With r2SCAN, we obtain for Mg3Au2In intermetallic (space group Pmc21, No. 26) a volume per atom of 19.7 Å^3/atom. With r²SCAN+rVV10, we obtain for Sc3Te2Se (space group C2/m, No. 12) a volume per atom of 23.4 Å^3/atom. Calculations on CrGe2 (chromium germanide) (space group P6222, No. 180) with PBEsol yield a volume per atom of 13.5 Å^3/atom. With r²SCAN+rVV10, we obtain for Li2HgSnTe4 (lithium mercury tin telluride) (space group I-42m, No. 121) a volume per atom of 32.2 Å^3/atom.